Calculated properties

Q: What does r2SCAN+SOC give for a neutral vacant Ta site (VTa) in Mg4 N8 Ta3 Ti1 (R-3m) (simulation box of 32 atoms)?
A: The N(E) within ~0.4 eV of EF is 0.181 states/eV per atom.

Q: What does DFT-LDA give for the Bi2 Ca1 Rh1(100) surface (P4/nmm) (9.0 Å thick film)?
A: The WF is 3.98 eV.

Q: What does r2SCAN meta-GGA give for Au substituting for Hg (site 4 of 4) in Hg7STe6 (I-4m2) (1 in 14) (remark: doubtful)?
A: The total spin moment ms of the cell is 0.333 Bohr magnetons and the maximum spin magnetic moment on a single atom is 0.048 Bohr magnetons.

Q: What does EV93 give for the Ag1 Pt2 Sc4(0001) surface (R-3m) (22.2 Å thick film)?
A: The N(E) within ~0.2 eV of EF is 0.816 states/eV per atom.

Task: estimate the HSE06 hybrid DFT result for a neutral vacant Ti site (VTi) (site 3 of 3) in Al1 C4 Ru1 Ti6 (P-6m2) (48-atom simulation cell, with respect to the elemental phases) (remark: doubtful: it includes the strain energy of another functional's geometry).
Answer: defect formation enthalpy ΔHf 8.20 eV

Q: What does EAM (force field) give for Al3 Cu4 W1 (P4/mmm) (remark: doubtful: it relaxed to a cell whose proportions differ from the given one's by over 8%)?
A: The Voigt–Reuss–Hill shear modulus is 31.86 GPa, the Young's modulus (Voigt–Reuss–Hill average) is 87.11 GPa, the elastic stiffness coefficient c11 is 162.4 GPa, the elastic stiffness coefficient c12 is 89.20 GPa, the elastic stiffness coefficient c13 is 103.7 GPa and the elastic stiffness coefficient c33 is 105.1 GPa.

Task: estimate the HSEsol result for Ba1 Cu1 Sc1 Se3 (P21/m).
Answer: calculated E_gap 1.30 eV

Task: estimate the WC result for Pt2 Sn3 (P63/mmc).
Answer: N(E) within ~0.4 eV of EF 0.340 states/eV per atom

Q: What does r2SCAN+rVV10 give for the (001) surface of LiYS2 (I41/amd) (11.0 Å film)?
A: The electron affinity χ is 3.00 eV.

Q: What does DFT-LDA give for the Ba2 Cl2 P1 Tl1(11-20) surface (P-6m2) (6.7 Å thick film) (remark: doubtful: it includes the strain energy of another functional's geometry)?
A: The surface energy per unit area is 0.48 J m-2.

Q: What does HSEsol give for Al1 Ge2 Ni2 Ta1 (I4mm)?
A: The atomic volume is 13.2 Å3/atom.

Task: estimate the HSE06 hybrid DFT result for Re substituting for Si in Lu2Si2O7 (C2/m) (1 in 6).
Answer: unit-cell edge length a 6.724 angstrom, lattice parameter b 8.953 angstrom, unit-cell edge length c 4.831 angstrom, average of the 4 shortest interatomic distances from the doping site 1.893 angstrom and volume change per atom 2.501 %

Q: What does HSE06 hybrid DFT give for the Ir1 Sn1 Sr1 Zn1(11-20) surface (R3m) (4.4 Å thick film) (remark: doubtful: it includes the strain energy of another functional's geometry)?
A: The surface energy per unit area is 0.84 J m-2.

Task: estimate the r2SCAN meta-GGA result for Cu1 K1 Si2 (P4/mmm).
Answer: atomic volume 40.2 Å3/atom

Task: estimate the DFT-LDA result for ThNiPb (F-43m) (remark: doubtful: the gap is so narrow that the bands may be inverted).
Answer: CBM effective mass 0.24 m_0

Q: What does r2SCAN+rVV10 give for the (001) surface of Co4AgSe8 (F-43m) (5.0 Å film) (remark: doubtful: it includes the strain energy of another functional's geometry)?
A: The surface energy per unit area is 0.59 J m-2.